Formula, Symmetry, Theory, Remark, E_form [eV/atom]
Sc₂Co₃Si, P6₃/mmc, r2SCAN, -, -0.50
Pb2MgSbAs, Cmc21, SCAN, doubtful: it includes the strain energy of another functional's geometry, -0.15